At the DFT-r2SCAN level, Ag2UO2(PO4)2 [C2/m] shows an n-type DOS effective mass of 9.2 m_0, a NC (300 K) of 7e+20 cm^-3, an energy separation to the next conduction band of the same spin of 0.00 eV, a hole effective mass of 3.2 m_0, a hole density-of-states effective mass of 4.2 m_0 and a VB effective density of states at 300 K of 2.2e+20 cm^-3.